DFT results

PBEsol predicts that the band of the bend of CH bonded to two C and Ir (mixed with the C-C stretch of CH bonded to two C and Ir; the 3rd highest in wavenumber of 6 such; 2 modes per cell) at the reacting site after the step RuCp2 → Ru(C5H5)* + C5H5* on Ir(111), with a quarter layer of O in fcc hollows (2×2) (1.0 nm² per periodic cell) (remark: not checked against measurements; the product may have lower forms) has an infrared intensity I_⊥ (per cell, field perpendicular to the surface plane) of 0.0 km/mol.

PBEsol gives the band of the rock of CH3 bonded to Al (5 modes per cell) at the reacting site after the step O-SiMe3* + Al2Me6 → O-Al2Me5* + SiMe4 (earlier: SiMe3(NMe2) binds at O-H and loses NMe2 as HNMe2) on hydroxylated α-cristobalite SiO₂(101) (single silanols, 4.9 OH/nm²) (1.6 nm² per periodic cell) (remark: not checked against measurements; the product may have lower forms; less sure, as it couples to atoms that were held; rough, from few k-points) an IR intensity per cell summed over both in-plane directions of 110 km/mol.

rev-vdW-DF2 gives the band of the bend of CH bonded to two C and Ru (mixed with the C-C stretch of CH bonded to two C and Ru; the highest in wavenumber of 7 such; 2 modes per cell) at the reacting site after the step Ru(chd)(CO)3 → Ru(chd)(CO)2* + CO (chd = 1,3-cyclohexadiene) on (0001) surface of β-Si₃N₄ bearing 6.0 NH₂ and 6.0 NH per square nanometer (1.5 nm² per periodic cell) (remark: not checked against measurements; the product may have lower forms) an infrared intensity I_⊥ (per cell, field perpendicular to the surface plane) of 0.0 km/mol.

PBEsol gives the band of the Ge-Si stretch of SiH2 bonded to Cl and Ge (one mode per cell) at the reacting site after the step SiH2Cl2(g) → SiH2Cl* + Cl* (at two bonded surface atoms (bare Si and bare Ge)) on otherwise hydrogen-terminated Si(110) surface (1.3 nm² per periodic cell) (remark: not checked against measurements; the product may have lower forms; less sure, as it couples to atoms that were held; rough, from few k-points) an IR intensity per cell summed over both in-plane directions of 0.9 km/mol.

PBEsol gives the band of the bend of OH bonded to Al and Hf (the higher in wavenumber of 2 such; one mode per cell) at the reacting site after the step O-H* + HfCl4 → O-HfCl3* + HCl on (11̄02)-oriented α-Al₂O₃ with a hydroxylated surface (4.1 terminal and 4.1 bridging OH sites/nm²) (1.2 nm² per periodic cell) (remark: not checked against measurements; the product may have lower forms; rough, from few k-points) an IR intensity per cell summed over both in-plane directions of 360 km/mol.

r2SCAN+rVV10 predicts that the band of the rock of CH3 bonded to Ru and Si (the 2nd highest in wavenumber of 3 such; one mode per cell) at the reacting site before the step SiMe3* → SiMe2* + Me* (earlier: SiMe3(NMe2) dissociates at its bond to NMe2) on Ru(0001) (clean) (1.0 nm² per periodic cell) (remark: not checked against measurements) has an infrared intensity I_⊥ (per cell, field perpendicular to the surface plane) of 0.0 km/mol.

r2SCAN+rVV10 gives the band of the bend of CH bonded to two C and two Mo (mixed with the C-C stretch of CH bonded to two C and two Mo; the 3rd highest in wavenumber of 7 such; 2 modes per cell) at the reacting site before the step C5H5* + H* → CpH (earlier: CpH dissociates at a bond to H) on Mo(110) (clean) (1.1 nm² per periodic cell) (remark: not checked against measurements) an infrared intensity I_⊥ (per cell, field perpendicular to the surface plane) of 0.2 km/mol.

PBEsol predicts that the band of the C-H stretch of CH bonded to two C and Rh (the higher in wavenumber of 2 such; 4 modes per cell) at the reacting site after the step RuCp2 → Ru(C5H5)* + C5H5* on Rh(111) (clean) (1.0 nm² per periodic cell) (remark: not checked against measurements; the product may have lower forms) has an infrared intensity I_⊥ (per cell, field perpendicular to the surface plane) of 1.8 km/mol.

r2SCAN+rVV10 gives the band of the O-H stretch of hydrogen-bonded OH bonded to Ga and In (the higher in wavenumber of 2 such; one mode per cell) at the reacting site before the step O-H* + O-WF5* → (O)2WF4* + HF (earlier: WF6 binds at O-H and loses F as HF) on amorphous InGaZnO4 with 6.9 OH per nm² (1.2 nm² cell) (remark: not checked against measurements; one small patch, and a learned potential made the glass) an infrared intensity I_⊥ (per cell, field perpendicular to the surface plane) of 10 km/mol.

r2SCAN+rVV10 gives the band of the bend of NH bonded to three Al (the 2nd highest in wavenumber of 3 such; one mode per cell) at the reacting site after the step N-H* + N-Hf(NH2)3* → (N)2Hf(NH2)2* + NH3 (earlier: HfCl4 binds at N-H and loses Cl as HCl, then NH3 replaces the grafted group's Cl with NH2, releasing HCl (three times)) on AlN(101̄0) fully covered with Al–NH₂ and N–H groups (one adsorbate per top-layer Al or N) (0.9 nm² per periodic cell) (remark: not checked against measurements; the product may have lower forms) an infrared intensity I_⊥ (per cell, field perpendicular to the surface plane) of 0.1 km/mol.

PBEsol predicts that the band of the antisymmetric Zn-F stretch of F bonded to three Zn (mixed with the skeletal bend at Zn bonded to four F and O; skeletal bend at Zn bonded to two F and two O; 10 modes per cell) on fluorinated wurtzite ZnO(10-10), with 11.9 F per nm² (1.3 nm² cell) (remark: not checked against measurements; less sure, as it couples to atoms that were held; rough, from few k-points) has an IR intensity per cell summed over both in-plane directions of 1100 km/mol.

PBEsol gives the band of the C-H stretch of CH3 bonded to N (the highest in wavenumber of 3 such; one mode per cell) at the reacting site after the step SiMe3(NMe2) → SiMe3* + NMe2* on bare hexagonal-structure La₂O₃(0001) slab (1.2 nm² per periodic cell) (remark: not checked against measurements; the product may have lower forms; rough, from few k-points) an IR intensity per cell summed over both in-plane directions of 2.5 km/mol.

rev-vdW-DF2 predicts that the band of the bend of OH bonded to Mo and Si (the higher in wavenumber of 2 such; one mode per cell) at the reacting site after the step O-H* + MoO2Cl2 → O-MoO2Cl* + HCl on 4H-SiC(0001), with one OH on each top Si atom (1.0 nm² cell) (remark: not checked against measurements; an idealized termination; the product may have lower forms) has an infrared intensity I_⊥ (per cell, field perpendicular to the surface plane) of 210 km/mol.

PBEsol predicts that the band of the bend of OH bonded to two Hf (the highest in wavenumber of 4 such; one mode per cell) at the reacting site after the step O-H* + HfCl4 → O-HfCl3* + HCl on hydroxylated monoclinic HfO2(001), with 7.6 bridging OH per nm² (1.1 nm² cell) (remark: not checked against measurements; the product may have lower forms; rough, from few k-points) has an IR intensity per cell summed over both in-plane directions of 140 km/mol.

rev-vdW-DF2 gives the band of the Hf-O stretch of O bonded to Hf and three Mg (mixed with the Mg-O stretch of O bonded to Hf and three Mg; skeletal bend at Mg bonded to six O; one mode per cell) at the reacting site after the step O-H* + HfCl4 → O-HfCl3* + HCl on hydroxylated MgO(111), with 13.1 bridging OH per nm² (0.9 nm² per periodic cell) (remark: not checked against measurements; the product may have lower forms) an infrared intensity I_⊥ (per cell, field perpendicular to the surface plane) of 43 km/mol.

r2SCAN+rVV10 gives the band of the bend of OH bonded to two Zr (the 3rd highest in wavenumber of 3 such; 3 modes per cell) at the reacting site before the step O-H* + MoO2Cl2 → O-MoO2Cl* + HCl on hydroxylated m-ZrO₂(001) with 7.5 bridging OH/nm² (1.1 nm² per periodic cell) (remark: not checked against measurements; less sure, as it couples to atoms that were held) an infrared intensity I_⊥ (per cell, field perpendicular to the surface plane) of 81 km/mol.